Calculated properties

According to r²SCAN, an O atom (bonded to 2 In and 2 Zn at 1.92 to 2.23 Å) in amorphous InGaZnO4 of low density (5.24 g/cm³) (defect-free, quenched sample 3) (remark: such values missed their lab check; a learned potential made the glass) has a ¹⁷O QCC (C_Q) of 1.98 MHz and a quadrupole asymmetry parameter η of 0.87.